Relaxed structures from a DFT study of these cases:
- the sublimation Ag3(C10H10F7N2)3(s) → Ag3(C10H10F7N2)3(g) (C10H10F7N2 has SMILES CC(C)(C)c1cc(C(F)(F)C(F)(F)C(F)(F)F)n[n-]1); molecular crystal, an ordered model of a disordered crystal
- the sublimation 1/3 Ag3(C10H10F7N2)3(s) → AgC10F7H10N2(g) (C10H10F7N2 has SMILES CC(C)(C)c1cc(C(F)(F)C(F)(F)C(F)(F)F)n[n-]1); molecular crystal, an ordered model of a disordered crystal
- solid Ag3(C10H10F7N2)3 (C10H10F7N2 has SMILES CC(C)(C)c1cc(C(F)(F)C(F)(F)C(F)(F)F)n[n-]1); molecular crystal, an ordered model of a disordered crystal
- gaseous Ag3(C10H10F7N2)3 (C10H10F7N2 has SMILES CC(C)(C)c1cc(C(F)(F)C(F)(F)C(F)(F)F)n[n-]1); an ordered model of a disordered crystal
- gaseous AgC10F7H10N2, the monomer of Ag3(C10H10F7N2)3 (C10H10F7N2 has SMILES CC(C)(C)c1cc(C(F)(F)C(F)(F)C(F)(F)F)n[n-]1); an ordered model of a disordered crystal

They can include metastable forms, forms that only their symmetry keeps from distorting, and reference structures, such as a clean host or a free molecule. Many lattices were held, and may come from another functional.

The crystal (Ag3(C10H10F7N2)3), relaxed in rev-vdW-DF2 with the lattice free:
{"group": "P2_1/c", "cell": {"a": 11.782, "b": 30.641, "c": 11.371, "beta": 102.74}, "sites": [["Ag", "4e", 0.1105, 0.6465, 0.1965], ["Ag", "4e", 0.1439, 0.7435, 0.7421], ["Ag", "4e", 0.3411, 0.6869, 0.4073], ["C", "4e", 0.0012, 0.5527, 0.3049], ["C", "4e", 0.0407, 0.1957, 0.0112], ["C", "4e", 0.0431, 0.2449, 0.0005], ["C", "4e", 0.0803, 0.1842, 0.522], ["C", "4e", 0.0841, 0.6801, 0.4927], ["C", "4e", 0.0861, 0.175, 0.9071], ["C", "4e", 0.1003, 0.5304, 0.1387], ["C", "4e", 0.1124, 0.2246, 0.5758], ["C", "4e", 0.1126, 0.5332, 0.2762], ["C", "4e", 0.1188, 0.1812, 0.1311], ["C", "4e", 0.1304, 0.0131, 0.8289], ["C", "4e", 0.1334, 0.1411, 0.5622], ["C", "4e", 0.2096, 0.5717, 0.7448], ["C", "4e", 0.217, 0.561, 0.331], ["C", "4e", 0.2211, 0.6395, 0.893], ["C", "4e", 0.2412, 0.1299, 0.5087], ["C", "4e", 0.2772, 0.6127, 0.8038], ["C", "4e", 0.287, 0.6795, 0.9403], ["C", "4e", 0.2945, 0.0834, 0.534], ["C", "4e", 0.3215, 0.5479, 0.4071], ["C", "4e", 0.3826, 0.6816, 0.0377], ["C", "4e", 0.3868, 0.5859, 0.4328], ["C", "4e", 0.3933, 0.2348, 0.9319], ["C", "4e", 0.3937, 0.0966, 0.0617], ["C", "4e", 0.3974, 0.067, 0.1738], ["C", "4e", 0.4169, 0.7254, 0.0437], ["C", "4e", 0.4284, 0.2138, 0.2729], ["C", "4e", 0.4659, 0.7154, 0.6973], ["C", "4e", 0.4854, 0.2473, 0.3673], ["C", "4e", 0.4929, 0.0892, 0.9924], ["F", "4e", 0.0548, 0.1073, 0.5306], ["F", "4e", 0.1078, 0.5833, 0.67], ["F", "4e", 0.1084, 0.6491, 0.8337], ["F", "4e", 0.1715, 0.1405, 0.686], ["F", "4e", 0.1864, 0.5439, 0.829], ["F", "4e", 0.2104, 0.1347, 0.3858], ["F", "4e", 0.2158, 0.6117, 0.9876], ["F", "4e", 0.2191, 0.0525, 0.4786], ["F", "4e", 0.2746, 0.5504, 0.6789], ["F", "4e", 0.2885, 0.0905, 0.984], ["F", "4e", 0.2899, 0.6396, 0.7112], ["F", "4e", 0.2972, 0.0718, 0.2124], ["F", "4e", 0.3229, 0.0749, 0.6535], ["F", "4e", 0.3276, 0.1594, 0.5531], ["F", "4e", 0.385, 0.5992, 0.8637], ["F", "4e", 0.3921, 0.0808, 0.4899], ["F", "4e", 0.3986, 0.139, 0.1016], ["F", "4e", 0.4089, 0.0246, 0.1462], ["F", "4e", 0.4656, 0.0513, 0.927], ["F", "4e", 0.4812, 0.1232, 0.91], ["F", "4e", 0.4874, 0.0783, 0.265], ["H", "4e", 0.0089, 0.5553, 0.4032], ["H", "4e", 0.0172, 0.0856, 0.2344], ["H", "4e", 0.0248, 0.51, 0.0985], ["H", "4e", 0.0361, 0.186, 0.8186], ["H", "4e", 0.0556, 0.0337, 0.7878], ["H", "4e", 0.0743, 0.0319, 0.2332], ["H", "4e", 0.0797, 0.1391, 0.9101], ["H", "4e", 0.0866, 0.6443, 0.4845], ["H", "4e", 0.0875, 0.5629, 0.0964], ["H", "4e", 0.0915, 0.1959, 0.2091], ["H", "4e", 0.1144, 0.1454, 0.1395], ["H", "4e", 0.1162, 0.6946, 0.4171], ["H", "4e", 0.1382, 0.013, 0.9274], ["H", "4e", 0.1452, 0.6895, 0.5771], ["H", "4e", 0.1767, 0.2307, 0.6584], ["H", "4e", 0.1781, 0.1836, 0.9137], ["H", "4e", 0.1787, 0.5159, 0.1169], ["H", "4e", 0.2089, 0.0285, 0.8099], ["H", "4e", 0.2103, 0.1898, 0.1358], ["H", "4e", 0.323, 0.2189, 0.8655], ["H", "4e", 0.347, 0.5153, 0.4398], ["H", "4e", 0.355, 0.2389, 0.4768], ["H", "4e", 0.3614, 0.2299, 0.2038], ["H", "4e", 0.387, 0.187, 0.3128], ["H", "4e", 0.402, 0.7278, 0.7464], ["H", "4e", 0.4206, 0.6548, 0.0954], ["H", "4e", 0.4229, 0.6903, 0.6335], ["H", "4e", 0.4304, 0.2101, 0.9999], ["H", "4e", 0.4633, 0.1992, 0.7375], ["H", "4e", 0.4931, 0.1996, 0.227], ["N", "4e", 0.0031, 0.6895, 0.0798], ["N", "4e", 0.0256, 0.7331, 0.0924], ["N", "4e", 0.2221, 0.6047, 0.3123], ["N", "4e", 0.2644, 0.7195, 0.8897], ["N", "4e", 0.3269, 0.6203, 0.3748], ["N", "4e", 0.3447, 0.7475, 0.9538]]}

A free molecule (3 Ag, 30 C, 21 F, 30 H and 6 N atoms), relaxed in rev-vdW-DF2:
90
pbc="F F F"
H -4.695 -2.982 1.861
H -0.147 3.346 -5.086
H 5.319 -0.417 2.783
H -6.418 -1.204 1.17
H -6.306 -2.63 0.099
H -7.088 -1.141 -0.479
H -5.055 0.896 0.645
H -5.789 0.911 -0.985
H -4.022 0.962 -0.804
H -3.8 -1.188 -2.303
H -5.567 -1.117 -2.508
H -4.792 -2.612 -1.906
H 1.653 5.016 -4.56
H 2.286 3.619 -5.477
H 3.403 4.692 -4.6
H 2.438 3.661 -1.128
H 1.753 5.037 -2.027
H 3.509 4.704 -2.089
H 3.371 1.603 -2.476
H 3.272 1.628 -4.255
H 4.396 2.724 -3.4
H 5.315 -3.109 2.768
H 4.537 -3.921 4.151
H 5.015 -2.215 4.286
H 1.66 -3.49 1.822
H 2.633 -4.645 2.757
H 3.329 -3.851 1.313
H 1.276 -2.041 3.975
H 2.683 -1.596 4.972
H 2.167 -3.305 4.86
F -0.731 -7.115 2.757
F 0.131 -5.499 3.964
F -1.907 -6.217 4.379
F -5.52 1.576 -3.705
F -5.074 2.642 -5.575
F -5.706 3.76 -3.793
F 3.65 4.333 3.945
F 5.17 2.748 3.975
F 3.039 2.23 3.817
F -0.907 -3.006 3.582
F -2.992 -3.744 3.867
F -3.009 0.559 -3.799
F -2.426 1.78 -5.571
F 5.949 1.841 1.474
F 4.546 2.262 -0.202
F -2.682 -5.509 1.795
F -0.629 -4.747 1.412
F -3.512 2.955 -2.403
F -3.065 4.077 -4.269
F 4.868 4.281 1.58
F 2.803 3.479 1.434
Ag -1.61 0.151 -1.104
Ag 1.572 1.185 -0.567
Ag 0.316 -1.359 1.295
C -3.829 -2.472 1.455
C -0.111 2.786 -4.159
C 4.362 -0.357 2.279
C -2.507 -2.612 1.873
C -1.123 1.987 -3.626
C 3.917 0.673 1.452
C -3.784 -1.537 0.418
C 0.941 2.696 -3.243
C 3.306 -1.276 2.313
N -1.698 -1.823 1.131
N -0.721 1.451 -2.452
N 2.667 0.406 1.01
N -2.491 -1.158 0.239
N 0.552 1.888 -2.223
N 2.297 -0.797 1.542
C -6.259 -1.531 0.131
C -4.946 0.53 -0.388
C -4.759 -1.511 -1.872
C 2.411 4.217 -4.561
C 2.511 4.238 -2.061
C 3.399 2.258 -3.361
C 4.605 -2.971 3.599
C 2.677 -3.703 2.189
C 2.276 -2.365 4.296
C -1.013 -5.957 3.401
C -4.98 2.702 -4.229
C 3.984 3.123 3.441
C -2.006 -3.532 2.925
C -2.48 1.776 -4.192
C 4.616 1.948 1.15
C -1.586 -4.932 2.377
C -3.502 2.88 -3.772
C 4.071 3.215 1.888
C -4.925 -1.009 -0.424
C 2.308 3.345 -3.301
C 3.212 -2.573 3.087

A free molecule (3 Ag, 30 C, 21 F, 30 H and 6 N atoms), relaxed in rev-vdW-DF2:
90
pbc="F F F"
H -2.302 0.866 5.506
H -2.08 -4.788 -3.149
H 5.027 2.641 -1.676
H -4.527 -0.193 5.229
H -3.364 -1.377 5.892
H -4.889 -1.934 5.161
H -4.041 -1.1 1.603
H -4.918 -0.042 2.735
H -5.278 -1.793 2.675
H -2.345 -2.867 2.576
H -3.64 -3.474 3.632
H -2.091 -2.928 4.339
H -0.688 -4.703 -5.133
H 0.211 -5.68 -3.936
H 1.055 -4.985 -5.343
H 0.876 -1.394 -4.254
H -0.311 -2.212 -5.3
H 1.44 -2.492 -5.535
H 2.746 -3.899 -3.875
H 2.266 -2.817 -2.55
H 1.944 -4.565 -2.423
H 5.98 3.229 0.567
H 5.403 4.538 1.625
H 5.005 4.565 -0.109
H 4.926 1.55 2.145
H 3.202 1.658 2.582
H 4.344 2.881 3.187
H 1.769 3.623 1.587
H 2.542 4.774 0.468
H 2.973 4.777 2.204
F -0.568 6.245 4.139
F -0.159 5.183 6.014
F 1.335 5.185 4.402
F -5.042 -3.574 -3.614
F -3.85 -1.729 -3.501
F -6.027 -1.646 -3.246
F 1.993 3.46 -5.614
F 3.965 3.491 -4.645
F 2.134 3.525 -3.426
F -0.079 2.434 5.85
F 1.258 2.464 4.064
F -3.686 -3.49 0.411
F -4.075 -4.822 -1.329
F 4.891 1.007 -3.826
F 3.352 -0.589 -3.611
F -0.568 3.987 2.697
F -1.975 3.902 4.416
F -5.976 -2.984 -0.96
F -4.502 -1.325 -0.924
F 3.045 1.023 -5.764
F 1.377 1.089 -4.3
Ag -1.531 -1.197 0.688
Ag 0.965 -0.747 -1.572
Ag 0.897 1.135 1.287
C -1.893 0.672 4.521
C -1.686 -3.951 -2.585
C 4.134 2.13 -1.334
C -0.826 1.334 3.916
C -2.299 -3.304 -1.513
C 3.378 1.201 -2.048
C -2.304 -0.284 3.587
C -0.474 -3.276 -2.77
C 3.483 2.256 -0.103
N -0.603 0.824 2.683
N -1.517 -2.292 -1.071
N 2.327 0.788 -1.304
N -1.514 -0.172 2.487
N -0.394 -2.282 -1.849
N 2.398 1.439 -0.106
C -4.083 -1.189 5.079
C -4.474 -1.043 2.613
C -2.835 -2.726 3.552
C 0.268 -4.8 -4.596
C 0.653 -2.333 -4.78
C 1.968 -3.712 -3.119
C 5.136 3.907 0.764
C 4.093 2.249 2.32
C 2.715 4.134 1.348
C 0.01 5.143 4.675
C -4.921 -2.38 -2.988
C 2.699 3.02 -4.547
C -0.066 2.484 4.47
C -3.66 -3.558 -0.975
C 3.587 0.771 -3.454
C -0.653 3.873 4.061
C -4.771 -2.565 -1.448
C 2.679 1.462 -4.523
C -3.415 -1.306 3.701
C 0.601 -3.526 -3.805
C 3.85 3.128 1.078

A free molecule (1 Ag, 10 C, 7 F, 10 H and 2 N atoms), relaxed in rev-vdW-DF2:
30
pbc="F F F"
H -1.158 -1.065 0.636
H -1.403 -2.108 -1.758
H -0.562 -3.164 -0.588
H -0.416 -3.474 -2.335
H 1.724 -0.491 -3.132
H -0.05 -0.554 -3.277
H 0.934 -1.94 -3.824
H 2.922 -1.987 -1.435
H 1.981 -3.084 -0.392
H 2.117 -3.42 -2.141
F -1.279 3.984 3.638
F -2.922 2.523 3.656
F -2.996 4.245 2.297
F 0.493 2.019 2.982
F -1.172 0.521 2.988
F -0.774 3.419 0.974
F -2.44 1.945 0.976
Ag 2.488 2.722 0.925
N 1.618 0.289 -0.576
C -0.279 -0.477 0.397
C 0.161 0.669 1.057
C 0.673 -0.678 -0.62
N 1.294 1.108 0.439
C -0.48 -2.68 -1.574
C 0.848 -1.152 -3.059
C 2.024 -2.619 -1.389
C -2.175 3.326 2.867
C -0.468 1.39 2.182
C -1.463 2.512 1.745
C 0.759 -1.779 -1.656

A free molecule (1 Ag, 10 C, 7 F, 10 H and 2 N atoms), relaxed in rev-vdW-DF2:
30
pbc="F F F"
H 1.281 -1.308 0.405
H 3.061 0.285 -2.673
H 1.987 -0.969 -2.005
H 3.142 -0.12 -0.94
H -0.287 1.994 -2.556
H -0.033 0.275 -2.953
H 1.061 1.514 -3.63
H 1.371 3.218 -1.04
H 2.786 2.354 -0.386
H 2.704 2.731 -2.13
F -2.763 -1.362 0.072
F -3.771 -0.969 1.987
F -3.854 -2.971 1.085
F -1.505 -0.488 3.521
F 0.241 -1.816 3.104
F -1.079 -3.158 1.22
F -2.186 -3.037 3.141
Ag -2.431 1.94 2.274
N -0.389 1.547 0.138
C 0.628 -0.446 0.492
C -0.363 -0.246 1.451
C 0.576 0.711 -0.308
N -0.962 0.954 1.2
C 2.458 0.005 -1.795
C 0.479 1.227 -2.739
C 2.109 2.431 -1.252
C -3.062 -1.892 1.276
C -0.826 -1.169 2.508
C -1.779 -2.32 2.048
C 1.407 1.086 -1.517

A free molecule (1 Ag, 10 C, 7 F, 10 H and 2 N atoms), relaxed in rev-vdW-DF2:
30
pbc="F F F"
H 0.08 1.423 -0.868
H 2.505 0.861 -1.322
H 1.504 0.524 -2.76
H 3.133 -0.185 -2.62
H 2.358 -2.641 0.1
H 2.982 -0.997 0.371
H 3.628 -1.994 -0.967
H 0.897 -3.126 -1.984
H 0.532 -1.811 -3.126
H 2.191 -2.471 -3.017
F -3.997 2.279 3.295
F -3.185 3.886 2.036
F -2.28 3.455 3.988
F -3.533 0.614 1.147
F -2.485 2.21 -0.013
F -1.616 0.918 3.184
F -0.701 2.572 2.015
Ag -0.07 -3.684 0.426
N -0.319 -1.657 0.155
C -0.21 0.473 -0.433
C -1.313 0.214 0.403
C 0.413 -0.764 -0.579
N -1.374 -1.079 0.764
C 2.229 0.089 -2.055
C 2.717 -1.728 -0.408
C 1.296 -2.199 -2.435
C -2.862 2.893 2.896
C -2.305 1.194 0.917
C -1.866 1.884 2.249
C 1.65 -1.153 -1.36
